Nb7S8 (space group P3m1)
functional: DFT-r2SCAN
E_f: -1.17 eV per atom

Y8Pt3Te4S (space group R-3m)
functional: r²SCAN+rVV10
E_f: -1.54 eV per atom

gallium bismide (space group C2/m)
functional: r²SCAN+rVV10
E_f: 0.12 eV per atom

Pt5Pd2Rh5 (space group C2/m)
functional: DFT-r2SCAN
E_f: 0.00 eV per atom

ZnPt4La2As3 (space group P-4m2)
functional: DFT-r2SCAN
E_f: -1.01 eV per atom

InAgF6 (space group R-3)
functional: DFT-r2SCAN
E_f: -1.94 eV per atom

Zn5Mg7Ca (space group Imm2)
functional: DFT-r2SCAN
E_f: -0.13 eV per atom

Mo6TaTi (space group P4/mmm)
functional: DFT-r2SCAN
E_f: -0.12 eV per atom

Zn17Ce2 (space group P63/mmc)
functional: DFT-r2SCAN
E_f: -0.28 eV per atom

IrMgSb (space group Pnma)
functional: DFT-r2SCAN
E_f: -0.37 eV per atom

Ga2Cu4La3 (space group C2/m)
functional: DFT-r2SCAN
E_f: -0.37 eV per atom

AuPd3La2Si4 (space group P-4m2)
functional: DFT-r2SCAN
E_f: -0.88 eV per atom

Fe2La2LiPo2O12 (space group P3)
functional: r²SCAN+U
E_f: -1.98 eV per atom

SnMnLa2O6 (space group R-3)
functional: r²SCAN+U
E_f: -2.92 eV per atom

AuNb4GeC2 (space group P-6m2)
functional: DFT-r2SCAN
E_f: -0.52 eV per atom

SnBi2Ag3Se6 (space group C2/m)
functional: DFT-r2SCAN
E_f: -0.32 eV per atom

AgPd2Sr2 (space group Immm)
functional: DFT-r2SCAN
E_f: -0.55 eV per atom

Ag2Br4Cl (space group C2/m)
functional: r²SCAN+rVV10
E_f: -0.29 eV per atom

AuNi2Ti (space group Pmmn)
functional: DFT-r2SCAN
E_f: -0.36 eV per atom

GaCoY2 (space group P4/mmm)
functional: DFT-r2SCAN
E_f: -0.41 eV per atom

Mo4W5Ta4 (space group C2/m)
functional: DFT-r2SCAN
E_f: -0.10 eV per atom

C5H5ClN2 (space group P21/c)
functional: r²SCAN+rVV10
E_f: -0.09 eV per atom

DyNa2SbTe4 (space group P2/m)
functional: r²SCAN+rVV10
E_f: -1.04 eV per atom

potassium lithium tungstate (space group Cc)
functional: DFT-r2SCAN
E_f: -2.40 eV per atom

MnNa2GeBr6 (space group R3)
functional: r²SCAN+U+rVV10
E_f: -1.23 eV per atom

RhCr2NaO8 (space group C2/m)
functional: DFT-r2SCAN
E_f: -1.71 eV per atom

Zr5HfC4 (space group C2/m)
functional: DFT-r2SCAN
E_f: -0.83 eV per atom

C17H18O3 (space group Cc)
functional: r²SCAN+rVV10
E_f: -0.16 eV per atom

Co2ZnC (space group R3m)
functional: DFT-r2SCAN
E_f: 0.17 eV per atom

K2DyPuO6 (space group Fm-3m)
functional: DFT-r2SCAN
E_f: -2.75 eV per atom

AlGaCoFe (space group Pmmm)
functional: DFT-r2SCAN
E_f: -0.21 eV per atom

Sn2Ba8Sb (space group C2/m)
functional: DFT-r2SCAN
E_f: -0.66 eV per atom